Crystal & Space group & Functional & ΔE_f [eV/atom] \\
\hline
Cs3BiO4 & P-421c & PBE & -1.2 \\
EuSiF6 & R-3 & r²SCAN+rVV10 & -3.8 \\